formula; symmetry; system; method; work function Φ [eV]
IrCu; P4/nmm; (110) surface, 7.7 Å film; r2SCAN+SOC; 5.2
ordered NiGe0.5Si0.5; Pmc2_1, orthorhombic; (010) surface plane, 11.3 Å slab; r²SCAN; 4.4